Cr₄HfTa (F4̄3m, no. 216)
functional: MACE-MPA-0 (machine-learned potential)
Poisson's ratio (Hill average): 0.343
longitudinal speed of sound in a polycrystal: 5.271 km/s
transverse speed of sound in a polycrystal: 2.579 km/s
elastic Debye temperature: 353.4 K

WCo4Pt (F-43m)
functional: PET-OMat-S (machine-learned potential)
Poisson's ratio (Hill average): 0.277
longitudinal speed of sound in a polycrystal: 4.617 km/s
transverse speed of sound in a polycrystal: 2.565 km/s
elastic Debye temperature: 370.5 K

Au₄InLa (F4̄3m, no. 216)
functional: PBEsol
Poisson's ratio (Hill average): 0.402
longitudinal speed of sound in a polycrystal: 3.268 km/s
transverse speed of sound in a polycrystal: 1.321 km/s
elastic Debye temperature: 162.4 K

C15 Al₂Sc
functional: PBEsol
Poisson's ratio (Hill average): 0.186
longitudinal speed of sound in a polycrystal: 7.875 km/s
transverse speed of sound in a polycrystal: 4.890 km/s
elastic Debye temperature: 614.8 K

Hf₆PdPt (Pm3̄, no. 200)
functional: PET-OMat-S (machine-learned potential)
Poisson's ratio (Hill average): 0.381
longitudinal speed of sound in a polycrystal: 3.448 km/s
transverse speed of sound in a polycrystal: 1.514 km/s
elastic Debye temperature: 187.8 K